Calculated properties

A free-standing 0.94 nm diameter [111] nanowire of OsSi [Pm-3m] (Os₁₄Si₁₄ per period, 28 atoms in total) was studied in PBEsol + non-self-consistent spin-orbit coupling on rescaled r2SCAN geometries, where its density of states at the Fermi level equals 0.850 states/(eV atom).
Within hybrid DFT (HSE06), interstitial C near the a-HfO₂/a-InGaZn₄O₇ interface (1.1 Å into the amorphous InGaZn4O7 from interface 2, bonded to 3 O at charge +4, bonded to 1 In + 2 O at charge 0) (remark: one site in one model; the defect moves or rebonds away from this site) is found to have a net spin moment (charge state +1) of 1 μB, a length of the C atom's shortest bond, to O (charge state +1) of 1.182 Å, an intrinsic atomic orbital (IAO) charge of the C atom (charge state +1) of -0.07 e and a largest Hirshfeld spin of one atom, on C (charge state +1) of 0.38 μB.
Within hybrid DFT (HSE06), interstitial O near the interface of Al2O3 on Ga-terminated GaAs(001) (2.4 Å into the GaAs from interface 2, the lower cation-terminated (001) face of GaAs against Al2O3, bonded to 1 As + 1 Ga at charge 0, bonded to 4 Ga at charge -2) (remark: one site in one model; one charge is only metastable; its depth differs with its charge; this method missed its lab check; includes rebonding) is found to have a mass-weighted displacement ΔQ between the charge states (0/-2) of 23.8 amu^½ Å.
Ag substituting for Cu at the Σ5 (310)[001] symmetric tilt grain boundary in fcc Cu (one Ag atom per 0.20 nm² of boundary, pulled along its normal at 0 K with the lateral lattice held, 40-site bicrystal 3.6 Å across at its narrowest with boundaries 12 Å apart) was studied in DFT (PBEsol) (remark: not checked against measurements; too small to tell from the scatter between runs), where its change in the ideal tensile strength from the clean boundary's equals -3.5 %.
Within hybrid DFT (HSE06), low-density a-InGaZnO₄ (5.24 g/cm³) with interstitial O (at a site where it rests at charge 0 as a peroxide ion, with O bonded to Ga at 1.93 Å, Zn at 2.25 Å, In at 2.48 Å, and O bonded to Zn at 2.11 Å, In at 2.15 Å, Zn at 2.38 Å) (remark: a learned potential made the glass; not checked against measurements, and a related check on crystals missed; a single hole may be bound too weakly; one site in one model; includes a lasting rearrangement of the glass; a lower form of another sort isn't counted) is found to have a transition level below conduction band (-1/-2) of 1.74 eV and a transition level above valence band (-1/-2) of 0.92 eV.
Within r2SCAN+rVV10, amorphous Zn2SiO4 (remark: a learned potential made the glass) is found to have a density of 4.56 g/cm³.
Within PBEsol ΔSCF on HSE06 geometries, a Hf atom (bonded to 6 O at 2.02 to 2.31 Å; 2.2 Å from the defect's centre; 1.3 Å into the amorphous HfO2 from the SiO2/HfO2 interface nearest the channel's upper face) at an O vacancy (charge +2; 0.1 Å into the amorphous HfO2 from the SiO2/HfO2 interface nearest the channel's upper face) in a stack of HfO2/SiO2 on Si(001) (remark: atoms' shifts narrowly missed their lab check; one small model of the interface; includes a wider rearrangement of the stack; atoms move off their sites; without the defect, a final state kept from drawing electrons into an empty level; a final state kept from drawing electrons into an empty level; the frozen core made Hf's shifts 21% too large in test molecules) is found to have a core-level Hf 4f binding-energy shift (relative to the same atom without the defect) of 0.34 eV, an initial-state part of the Hf 4f shift (relative to the same atom without the defect) of 0.29 eV and a final-state (screening) part of the Hf 4f shift (relative to the same atom without the defect) of 0.05 eV.
Ni_5 cluster on monolayer MoTe₂ (minimum-energy configuration found, non-reacted with the surface) was studied in DFT (PBEsol) (remark: the same calculation in r2SCAN+rVV10 missed its lab check; an atom lies within the surface; includes the cost of raising sunken adatoms to the surface; rests on an intact structure that is metastable against reacting with the surface), where its binding energy per atom against isolated adatoms (positive if bound) equals -0.65 eV and its energy to detach one atom as an isolated adatom equals -2.53 eV.
The S–Be complex (S_P–Be_In) in InP (defect charge of 0) was studied in DFT (r2SCAN) (remark: such values missed their lab check, which had only other elements; one k-point can split like atoms by about 0.3 eV), where its initial-state P 2p binding-energy shift from the perfect crystal (mean over 3 atoms 2.8 Å from the defect's centre) equals -0.17 eV, its initial-state In 3d binding-energy shift from the perfect crystal (mean over 3 atoms 3.3 Å from the defect's centre) equals 0.43 eV, its initial-state In 3d binding-energy shift from the perfect crystal (mean over 5 atoms 4.2 Å from the defect's centre) equals -0.03 eV, its initial-state In 3d binding-energy shift from the perfect crystal (mean over 3 atoms 5.0 Å from the defect's centre) equals -0.05 eV and its initial-state P 2p binding-energy shift from the perfect crystal (mean over 2 atoms 5.4 Å from the defect's centre) equals 0.11 eV.
Within DD-PBE0 on HSE06 geometries, B on Si's site next to N on O's site in Si2N2O [Cmc21] (charge +1, spin 1/2, about C1 symmetry, nucleus: Si with 4 N at 1.66 to 1.77 Å, 1.75 Å from the atom with the most spin) (remark: the isotropic part lacks core polarization) is found to have an isotropic ²⁹Si hyperfine coupling a of 31.0 MHz and an axial ²⁹Si hyperfine coupling b (A∥ = a + 2b) of 2.08 MHz.
the dissociation of adsorbed Al(CH₃)₂Cl into adsorbed Al(CH₃)₂ and adsorbed Cl on the Al-terminated (100) surface of RuAl precovered with 2.5 ethylcyclopentadienyl (EtCp) per nm² (1.61 nm² of surface per periodic cell) was studied in rev-vdW-DF2 (remark: this method missed its lab check on clean surfaces' barriers; the saddle has no imaginary mode on a rigid slab; the layer rearranges into a higher form than its reference, and a lower one may exist; the search may have missed a lower arrangement of the layer; the clean surface's cell may differ in width; it binds differently on the clean surface), where its energy of the transition state less that on the clean surface, both relative to the gas equals 0.78 eV.
Within DD-RSH-CAM, Ga-site Re in AlGa₇As₈ [F-43m] (atomically ordered alloy, substitution at the 4a Wyckoff site, 4 neighbouring As atoms, average site–As distance 2.46 Å) is found to have a distance from the Re atom to its nearest neighbour, As (charge +1) of 2.39 Å, a displacement of the Re atom from the lattice site (charge +1) of 0.03 Å, a distance from the Re atom to its nearest neighbour, As (charge 0) of 2.39 Å, a displacement of the Re atom from the lattice site (charge 0) of 0.02 Å, a distance from the Re atom to its nearest neighbour, As (charge -1) of 2.38 Å and a displacement of the Re atom from the lattice site (charge -1) of 0.09 Å.
Within harmonic transition-state theory on rev-vdW-DF2, the reaction HCHO* → CH2* + O* on Ru(0001) precovered with 9.8 CO per nm² (1.02 nm² cell) (remark: this method missed its lab check on clean surfaces' barriers) is found to have a log10 of the forward rate constant in s⁻¹ (200 °C) of 1.8, a log10 of the forward rate constant in s⁻¹ (300 °C) of 3.6, a log10 of the forward rate constant in s⁻¹ (400 °C) of 4.9 and a log10 of the backward rate constant in s⁻¹ (300 °C, per site at unit coverages) of -3.1.
an interstitial N2 molecule in amorphous In-Ga-Zn oxide (In:Ga:Zn = 5:1:6) (at a site beside a void where it rests at charge 0 as an N2 molecule, with N bonded to no metal, and N bonded to Zn at 2.44 Å, Fermi level at the conduction band minimum, against N2 gas) was studied in DFT (r2SCAN) (remark: a learned potential made the glass; not checked against measurements; without dispersion; one site in one model; includes a lasting rearrangement of the glass), where its formation energy (charge 0) equals 1.10 eV.
Hf(NH2)F adsorbed on Hf/N-terminated HfN(100) was studied in rev-vdW-DF2, where its net Bader charge on the adsorbate equals -0.29 e, its work function change on adsorption (one adsorbate per 1.03 nm²) equals -0.06 eV and its highest harmonic wavenumber of the adsorbate equals 3403 cm-1.
Within PBEsol on r2SCAN+rVV10 geometries, a Pca2_1 HfO₂ (111) slab in vacuum (6 cation layers) (P along c, +P face capped with 1 OH⁻ and −P face with 1 H⁺, 2 La substituting Hf plus 1 O vacancy per 45 Å² cell, dopants in the top cation layer of the +P face) (remark: not checked against measurements; sensitive to the arrangement of H) is found to have a change on doping in the vacuum-level step (polarization's positive face minus polarization's negative face) of -1.32 eV.
Within hybrid DFT (HSE06), Al on Ga's site next to Be on Ga's site in beta-Ga2O3 [C2/m] (charge 0, spin 1/2, on the Ga site with 4 O at a mean 1.84 Å and the Ga site with 6 O at a mean 2.00 Å, about C1 symmetry, nucleus: O with 1 Be at 1.60 Å and 2 Ga at 1.83 to 1.94 Å, 2.7 Å from the atom with the most spin, the lower in isotropic coupling's size of 2 such) is found to have a principal ¹⁷O hyperfine value (smallest in size) of 0.96 MHz, a principal ¹⁷O hyperfine value (middle in size) of 1.10 MHz, a principal ¹⁷O hyperfine value (largest in size) of -10.9 MHz and a core-polarization part of the isotropic ¹⁷O hyperfine coupling of 3.09 MHz.
Within r2SCAN+rVV10//rev-vdW-DF2, the reaction Ti(CH3)2Cp2* + H* → Ti(CH3)2(Cp)* + CpH* on Si-terminated C54-TiSi2(111) precovered with 13.2 H per nm² (1.82 nm² of surface per periodic cell) (remark: the same calculation in rev-vdW-DF2 missed its lab check on clean surfaces' barriers; the surface itself rearranges; the layer rearranges into a lower form than its reference; the layer has a lower arrangement that the search missed; the search may have missed a lower arrangement of the layer; may include a further rebuilding of the surface; only an estimate, as no saddle converged) is found to have an activation barrier from the separately adsorbed reactants of 1.69 eV.
Within DFT (r2SCAN), the C–C complex (C_Ge–C_Ge) in Ge (total spin moment of 0 μB in the 0 charge state and 1 μB in the -1 charge state) (remark: the pair isn't bound at some charges) is found to have a mass-weighted displacement ΔQ between the charge states (0/-1) of 8.88 amu^½ Å and a largest displacement of an atom between the charge states (0/-1) of 0.96 Å.
a shorted capacitor of polar (Pca21) ZrO2 (111) between Ru(0001) electrodes (6 cation planes thick, hcp Ru strained to fit the film, abrupt single-domain model, polarization counted from cubic fluorite, with 1/2 O removed for each outermost cation at its top interface, polarized toward the top interface) was studied in RPBE on r2SCAN+rVV10 geometries (remark: the same calculation in HSE06 missed its lab check), where its electron barrier (interface that the polarization points away from) equals 1.37 eV, its electron barrier (interface that the polarization points toward) equals 1.26 eV, its hole barrier (interface that the polarization points away from) equals 2.55 eV and its hole barrier (interface that the polarization points toward) equals 2.66 eV.
Zr-site Rh in ZrHfO₄ [P2₁] (alloy with ordered site occupancies) was studied in DD-RSH-CAM, where its distance from the Rh atom to its nearest neighbour, O (charge +3) equals 1.91 Å, its displacement of the Rh atom from the lattice site (charge +3) equals 0.19 Å, its distance from the Rh atom to its nearest neighbour, O (charge +2) equals 1.84 Å, its displacement of the Rh atom from the lattice site (charge +2) equals 0.38 Å, its distance from the Rh atom to its nearest neighbour, O (charge +1) equals 1.88 Å and its displacement of the Rh atom from the lattice site (charge +1) equals 0.34 Å.
An O atom (in a molecule with no bond to the surface; bonded to H and C; donating an H bond to O) of intact adsorbed acetic acid on (0001) face of low quartz (α-SiO₂), terminated by geminal silanols at 9.7 per nm² (adsorption density 0.70 nm⁻²) was studied in r2SCAN+rVV10, where its bond length O-H equals 1.00 Å, its bond length O-C equals 1.31 Å, its hydrogen-bond length from H to its acceptor (donated to O) equals 1.67 Å and its height above the adsorbate-free surface's top heavy atom equals 2.3 Å.
centrosymmetric orthorhombic Pbcn HfO₂ with Sr on 3.12% of the cation sites, O vacancies compensating the dopants on 1.56% of the O sites and uncompensated O vacancies on 1.56% of the O sites (cell and ions relaxed to zero stress, single Hf₃₁SrO₆₂ SQS cell) was studied in r2SCAN+rVV10 (remark: not checked against measurements), where its shortest edge of the pseudocubic cell equals 4.932 Å, its middle edge of the pseudocubic cell equals 5.196 Å and its longest edge of the pseudocubic cell equals 5.667 Å.
gaseous O2CH (name: the neutral radical of the formato ligand) was studied in binary-encounter-Bethe (BEB) theory on G0W0 levels//ωB97X-D3(BJ) (remark: not checked against measurements), where its electron energy at the peak of the ionization cross section equals 97 eV.